Simulation summary

SnGeSe2 (space group Pmc21) | GLLB-SC | calculated smallest direct gap: 1.523 eV